First-principles data

| Crystal | Symmetry | Case | Method | Remark | Result |
|---|---|---|---|---|---|
| 4H-SiC | - | magnesium incorporated on the silicon sublattice adjacent to vanadium incorporated on the silicon sublattice, 4H polytype, charge -2, C1 symmetry, local vibrational mode: the 4th highest of 4, mostly of atoms other than the defect's Mg, in a phonon gap | r²SCAN | its lab check passed, but had no case like this | vibrational frequency in the harmonic approximation 663 1/cm; vibrational frequency in the harmonic approximation with magnesium-26 rather than magnesium-24 in the defect center 661 1/cm; ω_harm (one ¹²C → ¹³C, 2.10 Å from defect Mg) 648 1/cm |
| N adsorbed on clean RuAl(110), coverage 8.0 nm⁻² | - | simulation cell with a 1.00 nm² cross-section parallel to the surface | rev-vdW-DF2//r²SCAN+rVV10 | a rebuilt layer, which a real surface needn't reach; r2SCAN+rVV10 missed its lab check on level shifts; r2SCAN+rVV10's magnetism here may be an artefact | work function 4.88 eV; ΔWF vs. unmodified surface -0.05 eV |
| SiH₃CH₃ on Si-precovered (11.8 nm⁻²), Si-terminated TaSi₂(101̄2) | - | 1.53 nm² of surface per periodic cell | rev-vdW-DF2 | this method missed its lab check on clean surfaces | energy of adsorption (negative = exothermic) -0.41 eV |
| tetragonal Al₃Nb | I4/mmm, No. 139 | silver diffusion by exchange with a vacancy, substitutional on the Al site, paired with V_Al | r²SCAN | not checked against measurements; activation energies built on it missed their lab check | migration energy in the (001) plane 1.51 eV; Em (3D), upper bound 1.72 eV; energy of the highest solute–vacancy exchange transition state above the lowest-energy solute–vacancy pair 1.51 eV |
| uncovered (111) face of platinum | - | surface Pt atom (bonded to 9 Pt, and to Cl of the adsorbate; level with the adsorbate-free surface's top heavy atom; one of 3 alike) beside reacted Si2Cl6 (split into Cl3Si (on Pt), Cl2Si (on Pt) and Cl (on Pt)), adsorbate coverage of 0.94 per nm² | r²SCAN ΔSCF on r²SCAN+rVV10 geometries | its lab check passed, but had no case like this; other products may be lower | EB(Pt 4f7/2) (EF = 0, calibrated to one experimental line) 70.99 eV; Pt 4f7/2 binding energy shift relative to the substrate peak -0.08 eV; Pt 4f7/2 CLS in the initial-state approximation, relative to the substrate peak -0.18 eV; final-state contribution to the Pt 4f7/2 core-level shift relative to the substrate peak 0.10 eV |
| Mg monomer at an A step (square microfacet) on Ag(111) | - | - | r²SCAN+rVV10 | this method missed its lab check on metal adatoms | adsorption energy of the adatom attached to the step from the lower terrace, free-atom reference (negative = bound) -2.169 eV |
| a-InGaZnO₄ | - | reaction In-O + HF → In-F + H-O of one molecule with one In-O bond, typical-bond average, N = 3 | rev-vdW-DF2 on r²SCAN+rVV10 geometries | the same calculation in r2SCAN+rVV10 missed its lab check on reaction energies; a learned potential made the glass; the search is unsure in glasses with a metal; at some sites the attacked bond doesn't fully break | energy change on reaction, starting from the free gas and the gas-free glass (negative when favoured) 0.16 eV |
| β-Si₃N₄(0001) with surface densities of 6.0 nm⁻² for NH₂ and 6.0 nm⁻² for NH | - | band of the N-H stretch of hydrogen-bonded NH bonded to two Si (the lower in wavenumber of 2 such; one mode per cell) at the reacting site after the step N-H* + SiHCl3 → N-SiHCl2* + HCl, cell covering 1.5 square nanometres | PBEsol | not checked against measurements; the product may have lower forms; rough, from few k-points | IIR per cell (in-plane, x + y) 1800 km/mol |
| an O vacancy near the interface of amorphous Al2O3 on ZnO(11-20) | - | 0.6 Å into the ZnO from interface 2, at a site bonded to 1 Al + 3 Zn | HSE06 | one site in one model; this method missed its lab check; includes rebonding | ΔQ = (Σ mi ΔR_i²)^½ between charge states +2 and 0 11.7 amu^½ Å |
| alpha-Al₂O₃ | - | (C_O + Cl_O) complex, charge 0, spin 1/2, about C1 symmetry, nucleus: Al with 5 O at 1.86 to 2.08 Å and 1 C at 1.90 Å, 1.9 Å from the atom with the most spin | r²SCAN on HSE06 geometries | - | aluminum-27 nuclear quadrupole coupling eQV_zz/h -15.1 MHz; local spin population from Voronoi analysis 0.015 electrons |
| low quartz (SiO₂) | - | (B_Si + S_O) complex, charge +2, spin 1/2, about C1 symmetry, nucleus: O with 2 Si at 1.60 to 1.65 Å, 2.97 Å from the atom with the most spin | DD-PBE0 on HSE06 geometries | - | isotropic hyperfine parameter a for ¹⁷O -8.98 MHz; electron–nuclear dipolar coupling constant T for ¹⁷O (A∥ = A_iso + 2T) -1.82 MHz; nuclear quadrupole coupling constant of ¹⁷O -5.76 MHz; local spin population from Voronoi analysis 0.012 electrons |
| aqueous cleavage of the Si-Si bond of SiH(OSiH3)(SiH3)-SiH3 (a cluster model of silicon's native oxide) by acid hydrolysis with H3O⁺ | - | 3 extra explicit H2O, [etchant] = 1 M, associative alternative to the lowest pathway found | LC-ωPBE-D3(BJ)/SMD//B3LYP-D4 | this method missed its lab check; probably too high, as the hydronium must stay beside the bond | Gibbs free energy barrier at 25 °C (largest rise from the reactants or any preceding minimum) 187.3 kJ/mol |
| surface reaction cyclo[CCCH₂CH₂CCCH₂CH](ads) → cyclo[CCCH₂CH₂CCCHCH](ads) + H(ads) on Ir(100) | - | - | harmonic transition-state theory on optB88-vdW//rev-vdW-DF2 | the same calculation in rev-vdW-DF2 missed its lab check on barriers | log10(kf/s⁻¹) at 200 °C 3.3; log10(kf/s⁻¹) at 300 °C 5.2; log10(kf/s⁻¹) at 400 °C 6.6; log10 of the reverse reaction rate per site in s⁻¹ at unit coverages and 300 °C 3.1 |
| bixbyite In₂O₃ | - | Pb_In, In site with C2 symmetry, charge state +1, free-carrier scattering neglected, defect concentration 1 × 10²⁰ cm⁻³ | HSE06 (partly with r²SCAN force constants) + T-matrix and Boltzmann transport | the same calculation in r2SCAN missed its lab check on dopants that give free carriers; the defect's scattering is probably a little low | ⟨τph-def⁻¹⟩ at 0.5 THz 0.012 ns⁻¹; ⟨τph-def⁻¹⟩ at 1 THz 0.20 ns⁻¹; ⟨τph-def⁻¹⟩ at 1.5 THz 1.2 ns⁻¹; ⟨τph-def⁻¹⟩ at 2 THz 5.5 ns⁻¹; ⟨τph-def⁻¹⟩ at 3 THz 34 ns⁻¹; ⟨τph-def⁻¹⟩ at 4 THz 31 ns⁻¹ |
| W(100) without adsorbates | - | one impact of a neutral 25 eV He atom, projectile launched perpendicular to the surface, aimed to miss one top-layer tungsten atom by 1.86 Å and another by 1.91 Å, 0 K target, depths taken from the highest host atom, negative above it | r²SCAN molecular dynamics | one trajectory, not a mean | kinetic energy of the impinging particle at a simulation time of 276.2 fs 0.61 eV |
| cubic ordered In₀.₂₅Al₀.₇₅As | P4̄3m, No. 215 | Ir_In, ordered alloy | r²SCAN with HSE06 band edges | such peaks were too low in GaN | photoluminescence peak energy for radiative recombination of a valence-band hole with the defect in charge state -1 1.01 eV |
| alpha-Ge | - | (Bi_Ge + Si_Ge) complex, at the measured lattice, charge +1, C3v symmetry, local vibrational mode: the 2nd highest of 2, mainly a stretch of Bi-Si | RPBE | - | ω_harm (64-site cell, 1 k-point) 329 1/cm |
| monoclinic ZrO₂ | P2₁/c, No. 14 | (Ti_Zr + V_O) complex, charge -1, spin 1/2, on the O site with 3 Zr at a mean 2.09 Å, about C1 symmetry, nucleus: Zr with 6 O at 2.04 to 2.29 Å, 3.36 Å from the atom with the most spin | HSE06 | - | local spin population from Voronoi analysis -0.058 electrons; l = 0 projected spin population in the atom's PAW sphere -0.007 electrons; atomic p spin population ρp (PAW sphere) -0.001 electrons; d contribution to the site's PAW-sphere spin magnetisation -0.032 electrons |
| cubic BaF₂ | Fm3̄m, No. 225 | fluorite lattice, pulled along [100], free to deform laterally and in shear | r²SCAN | - | ε_trans along [010] at ε_axial = +15% -4.2 % |
| amorphous mixed oxide of indium, gallium and zinc in the atomic proportions 3:1:2 | - | In atom (bonded to 6 O; 3.47 Å from the defect) at an O vacancy holding two H (charge +2; as one H on metal and a hydroxyl; the missing O was bonded to 4 In; nearest metals In at 2.1 Å, In at 2.3 Å, In at 2.3 Å, In at 2.6 Å and Ga at 3.5 Å) | HSE06 on r²SCAN geometries | such values missed their lab check, which had only other elements; a learned potential made the glass | indium-115 quadrupolar coupling C_Q -393 MHz |
| wurtzite GaN | - | (Cd_Ga + Zn_Ga) complex, charge -1, spin 1/2, about C1 symmetry, nucleus: Zn with 4 N at 2.00 to 2.02 Å, part of the defect, 2.01 Å from the atom with the most spin | DD-PBE0 on HSE06 geometries | - | CQ(⁶⁷Zn) 17.0 MHz; local spin population from Voronoi analysis 0.028 electrons |
| Si0.5Ge0.5(100), with OH on each dimer's Si and H on its Ge, on alternate sides of the row | - | etch step (*Ge)2(*GeH)Si(OH) + HF(g) + H2O(g) → (*Ge)(*GeH)SiF(OH) + *GeH + H2O(g) (HF breaking the Si-Ge back bond, with H2O as the proton's relay), at the Si that starts bonded to O at 1.66, Ge at 2.39, Ge at 2.39 and Ge at 2.46 Å, whose 2.39 Å bond breaks, 1.22 nm² cell | r²SCAN+rVV10 | one random arrangement of the alloy | Δμ per cell along the outward normal (final minus initial surface, any gaseous product removed) -0.25 e Å |
| cubic Y₂O₃ | Ia3̄, No. 206 | (Si_Y + Hᵢ) complex, charge +2, C1 symmetry, local vibrational mode: the 3rd highest of 7, a bend or wag of H across its bond to O | r²SCAN | - | fraction of the mode's kinetic energy localized on the defect's H atom 0.94; fraction of the mode's kinetic energy on one O atom 0.99 Å from the defect H atom 0.04; vibration angle of the defect's H atom from a ⟨110⟩ direction 4 deg |
| clean Cu(100) single-crystal surface | - | ordered monolayer of the alcohol C12H26O (R-OH → RO* + ½ H2, R = dodecyl), areal density 5.26 nm⁻², 2-molecule supercell | r²SCAN+rVV10 on rev-vdW-DF2 geometries | this kind of calculation missed its lab check; such changes were mostly too negative | Φ_coated − Φ_uncoated -1.22 eV |